When MAX-phase GaTa2C (spin-orbit: if heavy) is calculated with the bands' velocities (r2SCAN, with PBEsol's spin-orbit correction), the Drude plasma frequency from r2SCAN, SOC-corrected where applicable is 4.86 eV. When YTh3C2As2 (R-3m) (spin-orbit: if heavy) is calculated with the bands' velocities (r2SCAN, with PBEsol's spin-orbit correction), the Drude plasma frequency from r2SCAN, SOC-corrected where applicable is 2.56 eV. We ran the bands' velocities (r2SCAN, with PBEsol's spin-orbit correction) on TiHf2N (No. 71) and found that its Drude plasma frequency from r2SCAN, SOC-corrected where applicable is 3.61 eV. When Hf3ScB8 (No. 191) (spin-orbit: if heavy) is calculated with the bands' velocities (r2SCAN, with PBEsol's spin-orbit correction), the Drude plasma frequency from r2SCAN, SOC-corrected where applicable is 4.74 eV. We ran the bands' velocities (r2SCAN, with PBEsol's spin-orbit correction) on In5NaTe6 (No. 164) (spin-orbit: if heavy) and found that its Drude plasma frequency from r2SCAN, SOC-corrected where applicable is 4.13 eV. We ran the bands' velocities (r2SCAN, with PBEsol's spin-orbit correction) on TcTa (No. 221) (spin-orbit: if heavy) and found that its Drude plasma frequency from r2SCAN, SOC-corrected where applicable is 5.24 eV. We ran the bands' velocities (r2SCAN, with PBEsol's spin-orbit correction) on SnLu2C (No. 166) (spin-orbit: if heavy) and found that its Drude plasma frequency from r2SCAN, SOC-corrected where applicable is 4.71 eV. When ZrTa2C2 (Immm) is calculated with the bands' velocities (r2SCAN, with PBEsol's spin-orbit correction), the Drude plasma frequency from r2SCAN, SOC-corrected where applicable is 4.13 eV. When ScHf2ZrN4 (P4/mmm) (spin-orbit: if heavy) is calculated with the bands' velocities (r2SCAN, with PBEsol's spin-orbit correction), the Drude plasma frequency from r2SCAN, SOC-corrected where applicable is 7.36 eV. We ran the bands' velocities (r2SCAN, with PBEsol's spin-orbit correction) on ZrMgSb (No. 129) (spin-orbit: if heavy) and found that its Drude plasma frequency from r2SCAN, SOC-corrected where applicable is 2.96 eV. When Ta2CSe2 (P-3m1) (spin-orbit: if heavy) is calculated with the bands' velocities (r2SCAN, with PBEsol's spin-orbit correction), the Drude plasma frequency from r2SCAN, SOC-corrected where applicable is 3.08 eV. When ReWV3 (No. 107) (spin-orbit: if heavy) is calculated with the bands' velocities (r2SCAN, with PBEsol's spin-orbit correction), the Drude plasma frequency from r2SCAN, SOC-corrected where applicable is 5.90 eV. We ran the bands' velocities (r2SCAN, with PBEsol's spin-orbit correction) on Hf2B2N (No. 194) (spin-orbit: if heavy) and found that its Drude plasma frequency from r2SCAN, SOC-corrected where applicable is 4.91 eV. When ordered Ta0.5Nb0.5C (No. 194) (spin-orbit: if heavy) is calculated with the bands' velocities (r2SCAN, with PBEsol's spin-orbit correction), the Drude plasma frequency from r2SCAN, SOC-corrected where applicable is 2.72 eV. We ran the bands' velocities (r2SCAN, with PBEsol's spin-orbit correction) on TiHf2B6 (No. 191) (spin-orbit: if heavy) and found that its Drude plasma frequency from r2SCAN, SOC-corrected where applicable is 4.09 eV. We ran the bands' velocities (r2SCAN, with PBEsol's spin-orbit correction) on beta-Bi2Pd (spin-orbit: if heavy) and found that its Drude plasma frequency from r2SCAN, SOC-corrected where applicable is 4.82 eV. We ran the bands' velocities (r2SCAN, with PBEsol's spin-orbit correction) on Pt6SbAsTe2 (No. 160) (spin-orbit: if heavy) and found that its Drude plasma frequency from r2SCAN, SOC-corrected where applicable is 4.15 eV. When CaHfSb (P4/nmm) (spin-orbit: if heavy) is calculated with the bands' velocities (r2SCAN, with PBEsol's spin-orbit correction), the Drude plasma frequency from r2SCAN, SOC-corrected where applicable is 2.80 eV. We ran the bands' velocities (r2SCAN, with PBEsol's spin-orbit correction) on ordered Hf0.5Ti0.5N (No. 166) and found that its Drude plasma frequency from r2SCAN, SOC-corrected where applicable is 7.05 eV. We ran the bands' velocities (r2SCAN, with PBEsol's spin-orbit correction) on AgNa2Sb2 (No. 12) and found that its Drude plasma frequency from r2SCAN, SOC-corrected where applicable is 2.89 eV. When Cu2BaKSb2 (No. 58) is calculated with the bands' velocities (r2SCAN, with PBEsol's spin-orbit correction), the Drude plasma frequency from r2SCAN, SOC-corrected where applicable is 3.19 eV. We ran the bands' velocities (r2SCAN, with PBEsol's spin-orbit correction) on Zr2AsTe (No. 194) (spin-orbit: if heavy) and found that its Drude plasma frequency from r2SCAN, SOC-corrected where applicable is 3.83 eV. We ran the bands' velocities (r2SCAN, with PBEsol's spin-orbit correction) on Pt4AsTe2 (No. 160) (spin-orbit: if heavy) and found that its Drude plasma frequency from r2SCAN, SOC-corrected where applicable is 4.11 eV. When W2C (Pbcn) is calculated with the bands' velocities (r2SCAN, with PBEsol's spin-orbit correction), the Drude plasma frequency from r2SCAN, SOC-corrected where applicable is 4.34 eV. When MoSi2-type CuHf2 (spin-orbit: if heavy) is calculated with the bands' velocities (r2SCAN, with PBEsol's spin-orbit correction), the Drude plasma frequency from r2SCAN, SOC-corrected where applicable is 3.27 eV. We ran the bands' velocities (r2SCAN, with PBEsol's spin-orbit correction) on MoHf2Te2 (No. 139) (spin-orbit: if heavy) and found that its Drude plasma frequency from r2SCAN, SOC-corrected where applicable is 2.58 eV. We ran the bands' velocities (r2SCAN, with PBEsol's spin-orbit correction) on LaLuTe2 (R-3m) (spin-orbit: if heavy) and found that its Drude plasma frequency from r2SCAN, SOC-corrected where applicable is 4.44 eV. We ran the bands' velocities (r2SCAN, with PBEsol's spin-orbit correction) on Hf2Ca2N3 (No. 166) (spin-orbit: if heavy) and found that its Drude plasma frequency from r2SCAN, SOC-corrected where applicable is 4.38 eV. When Lu3SiSe2 (Immm) (spin-orbit: if heavy) is calculated with the bands' velocities (r2SCAN, with PBEsol's spin-orbit correction), the Drude plasma frequency from r2SCAN, SOC-corrected where applicable is 4.27 eV. When Au4Ta5Mg3 (No. 123) (spin-orbit: if heavy) is calculated with the bands' velocities (r2SCAN, with PBEsol's spin-orbit correction), the Drude plasma frequency from r2SCAN, SOC-corrected where applicable is 4.52 eV. We ran the bands' velocities (r2SCAN, with PBEsol's spin-orbit correction) on Ca2Na2K5Te3 (No. 164) (spin-orbit: if heavy) and found that its Drude plasma frequency from r2SCAN, SOC-corrected where applicable is 2.69 eV. When In3AsTe2 (P-3m1) (spin-orbit: if heavy) is calculated with the bands' velocities (r2SCAN, with PBEsol's spin-orbit correction), the Drude plasma frequency from r2SCAN, SOC-corrected where applicable is 6.04 eV.